bare silicon (001) surface with a 2×1 reconstruction, band of the Ge-H stretch of GeH bonded to three Si (one mode per cell) at the reacting site after the step AsH3(g) → AsH2* + H* (at the two atoms of one dimer (bare Si and bare Ge)), cell covering 2.4 square nanometres by rev-vdW-DF2 (remark: the product may have lower forms) -> harmonic frequency 1984 cm⁻¹